DFT results

[HSE06+D3] C₁₀H₁₅N₃O₈ (P1), P = 2 GPa: distance from nitrogen to the furthest atom in its first coordination sphere = 1.040 Å, volumetric change = -8.184 %
[DSH] Tl₂SeCl₄Br₂ (I4/mmm), biaxially strained by -1.5% in the (001) plane: computed E_g^dir = 3.881 eV